Computed values

monocation [Mg(C4H5O6)(H2O)5]⁺ in water solution, octahedral, singlet, ligand bound by 1 carboxyl O, protonated at alcohol O ×2 and carboxyl O; ligand, in any protonation state: L-tartrate by ωB97M-V/SMD//B3LYP-D4 with no outer waters -> Wiberg bond order from Mg to the ligand's carboxyl O 0.11, Wiberg bond order from Mg to water 0.09